r²SCAN+rVV10 predicts that BeLa₂N₂ (space group I4/mmm, No. 139) has a largest atom-resolved magnetic moment of 0.01 Bohr magnetons, a magnetization of 0.02 T and an unsigned degree of spin polarisation at EF of 4 %.
DFT-r2SCAN predicts that Ti₃PO₂ (space group P-3m1, No. 164) has a largest atom-resolved magnetic moment of 0.81 Bohr magnetons, a magnetization of 0.00 T and an unsigned degree of spin polarisation at EF of 0.0 %.
DFT-r2SCAN gives TiSiS (space group I4/mmm, No. 139) (remark: the magnetic order is undecided) a largest atom-resolved magnetic moment of 0.11 Bohr magnetons, a magnetization of 0.03 T, an unsigned degree of spin polarisation at EF of 31 % and an E(lowest non-FM order) − E(FM) of 0.0 meV per magnetic atom.
r²SCAN+U predicts that fresnoite-type Na₂VO₈P₂ has a largest atom-resolved magnetic moment of 0.71 Bohr magnetons, a magnetization of 0.00 T and an E(lowest non-FM order) − E(FM) of -1 meV per magnetic atom.
DFT-r2SCAN predicts that Al₃Pt₂Ti (space group Pn-3m, No. 224) has a largest atom-resolved magnetic moment of 0.99 Bohr magnetons, a magnetization of 0.19 T, an unsigned degree of spin polarisation at EF of 46 % and an E(lowest non-FM order) − E(FM) of 56 meV per magnetic atom.
DFT-HSE06 gives AlCuTi₂ (space group P4/mmm, No. 123) a largest atom-resolved magnetic moment of 0.77 Bohr magnetons and a magnetization of 0.38 T.
DFT-r2SCAN gives MnTi (space group Pm-3m, No. 221) (remark: the magnetic order is undecided) a largest atom-resolved magnetic moment of 2.53 Bohr magnetons, a magnetization of 0.40 T, an unsigned degree of spin polarisation at EF of 76 % and an E(lowest non-FM order) − E(FM) of 0.0 meV per magnetic atom.
DFT-r2SCAN predicts that PdNiCaBa₂ (space group C2/m, No. 12) has a largest atom-resolved magnetic moment of 0.08 Bohr magnetons, a magnetization of 0.01 T and an unsigned degree of spin polarisation at EF of 8 %.
r²SCAN+rVV10 predicts that Lu2Te7 (space group C2/m) has a largest atom-resolved magnetic moment of 0.20 Bohr magnetons and an unsigned degree of spin polarisation at EF of 0.0 %.
r²SCAN+rVV10 gives V3AsN (space group Cmcm) a largest atom-resolved magnetic moment of 0.86 Bohr magnetons, a magnetization of 0.00 T, an unsigned degree of spin polarisation at EF of 0.0 % and an E(lowest non-FM order) − E(FM) of -6 meV per magnetic atom.
DFT-r2SCAN predicts that rutile vanadium dioxide (space group P4₂/mnm, No. 136) has a largest atom-resolved magnetic moment of 0.89 Bohr magnetons, a magnetization of 0.40 T and an unsigned degree of spin polarisation at EF of 100 %.
r²SCAN+rVV10 predicts that KYbAu2Sb2 (space group P-3m1) (remark: the magnetic order is undecided) has a largest atom-resolved magnetic moment of 0.34 Bohr magnetons, a magnetization of 0.03 T and an unsigned degree of spin polarisation at EF of 81 %.